First-principles data

[r2SCAN+rVV10 with HSE06 band edges] rhombohedral GeTe (11-20)/HgCdO2 (010) heterojunction: valence band offset Ev(film) − Ev(substrate) = 1.96 eV, conduction band offset Ec(film) − Ec(substrate) = 0.818 eV
[r2SCAN+rVV10] Cu (110)/BiInO3 (010) (remark: this method failed a lab check: work of separation): W_sep = 1.52 J m-2
[r2SCAN+rVV10 with HSE06 band edges] CdBr2/In2Se3-oct heterobilayer: conduction band offset Ec(top layer) − Ec(bottom layer) = 1.86 eV
[r2SCAN+rVV10] cubic ZnS (110)/rhombohedral LaAlO3 (11-20), lattice match 2: W_sep = 1.36 J m-2, minimum atom–atom distance between film and substrate = 1.99 angstrom, interfacial dipole energy = 1.28 eV